With TPSS, we obtain for a sheet of ScTeI (remark: doubtful) an ionization energy of 5.92 eV. Calculations on the (010) surface of alumotantite (aluminium tantalate) (5.6 Å film) with HSE06@PBE yield an ionization energy of 8.78 eV.